First-principles data

| compound | space group | case | method | remark | result |
|---|---|---|---|---|---|
| SiC | #216 | C interstitial atom at the C core of the edge-type Lomer dislocation, Burgers vector 1/2⟨110⟩, line along ⟨110⟩, glide plane (001), core structure: 5/7 ring, one defect per 12.3 Å of line | r²SCAN | this method missed its lab check in Si; may be much too strong, as the cell's other dislocations add to the shear; the crystal between the cell's cores is strongly sheared | binding energy to the dislocation (positive if they attract, Fermi level 0.34 eV above the valence band) 2.68 eV; binding energy to the dislocation (positive if they attract, Fermi level 1.66 eV above the valence band) 3.27 eV |
| GaAs | #216 | interstitial beryllium at the 90° Shockley partial with an arsenic core, Burgers vector 1/6⟨112⟩, line along ⟨110⟩, glide plane (111), core structure: glide set, with the double-period reconstruction, one defect per 16.0 Å of line | HSE06 on r2SCAN geometries | the same calculation in r2SCAN missed its lab check in Si | binding energy to the dislocation (positive if they attract, charge 0) 1.65 eV |
| Si | #227 | W_i at the core of the undissociated screw dislocation, Burgers vector 1/2⟨110⟩, line along ⟨110⟩, core structure: glide set, reconstructed with a double period, one defect per 15.4 Å of line | HSE06 on r2SCAN geometries | the same calculation in r2SCAN missed its lab check | binding energy to the dislocation (positive if they attract, charge 0) 1.01 eV |
| Ge | Fd-3m | interstitial F at the perfect screw dislocation, Burgers vector 1/2⟨110⟩, line along ⟨110⟩, core structure: glide set, reconstructed with a double period, one defect per 16.1 Å of line | HSE06 on r2SCAN geometries | the same calculation in r2SCAN missed its lab check in Si; an electronic state is unsure | binding energy to the dislocation (positive if they attract, Fermi level 0.17 eV above the valence band) 1.22 eV; binding energy to the dislocation (positive if they attract, Fermi level 0.42 eV above the valence band) 0.72 eV |
| GaN | #186 | interstitial O atom at an edge-type threading dislocation (a-type), Burgers vector 1/3⟨11-20⟩, line along [0001], glide plane (1-100), core structure: 8 ring, one defect per 10.4 Å of line | r²SCAN | this method missed its lab check in Si; the clean core has a lower form, which was corrected for; the core shifts or is rebuilt, so it depends on the defects' spacing | binding energy to the dislocation (positive if they attract, charge 0) 5.13 eV; binding energy to the dislocation (positive if they attract, charge +2) 4.10 eV; binding energy to the dislocation (positive if they attract, charge +1) 4.61 eV |
| AlAs | #216 | Al-site Fe at the 90° As-core Shockley partial, Burgers vector 1/6⟨112⟩, line along ⟨110⟩, glide plane (111), core structure: glide set, with the double-period reconstruction, one defect per 16.1 Å of line | HSE06 on r2SCAN geometries | the same calculation in r2SCAN missed its lab check in Si; includes the potential of a charged line, which depends on the cell | binding energy to the dislocation (positive if they attract, charge -1) 0.84 eV |